Simulation summary

## Cu2PdCo4Pt [P4/mmm]
DFT-PBEsol results
calculated bandgap: 0.0 eV

## Ga3BAs4 [P3m1]
DFT-r2SCAN results
unit cell dimension a: 3.846 Å
lattice constant c: 12.80 Å

## Cu2ZnSiSe4 [Pmn21], As substituting for Zn, 1 in 4
DFT-r2SCAN results
energy of substitution: 3.0 eV

## BaSrAgCuO4 [Pmmm]
DFT-PBEsol results
mass per unit volume: 6.538 g/cc
average nearest-neighbor distance ⟨dNN⟩: 2.145 Å
unit cell dimension a: 3.526 Å
length of lattice vector b: 5.721 Å
lattice constant c: 5.795 Å
mean interatomic distance between strontium and its 8 nearest neighbouring atoms: 2.645 Å

## FeAl6 [Cmcm], Sn substituting for Fe, 16.7% Sn
DFT-r2SCAN results
unit cell dimension a: 7.494 Å
length of lattice vector b: 6.532 Å
lattice constant c: 8.755 Å
average of the 10 shortest interatomic distances from the doping site: 2.790 Å
volumetric strain based on volume per atom: 4.398 %

## Y6ZnSe5 [C2/m], (010) slab, 12.1 Å film
DFT (LDA) results
remark: doubtful: it includes the strain energy of another functional's geometry
surface energy γ: 1.1 J/m^2

## HfZrTi2N4 [P4mm], (110) slab, 8.8 Å film
DFT-HSE06 results
electronic DOS in a window of about ±0.2 eV centered on the Fermi energy: 0.310 states/eV per atom

## LiVSi2O6 clinopyroxene [C2/c], (001) slab, 4.9 Å film
DFT-r2SCAN results
IP: 5.6 eV